Simulation summary

formula	case	method	remark	out-of-plane IR intensity per cell [km/mol]
(110)-oriented silicon with hydrogen surface termination outside the reaction site	band of the Si-H stretch of SiH bonded to Ge and two Si (one mode per cell) at the reacting site before the step Cl* + H* → HCl(g) (at two bonded surface atoms (Si-Cl and Ge-H)), computational cell 1.3 nm² in area	rev-vdW-DF2	not checked against measurements	6.4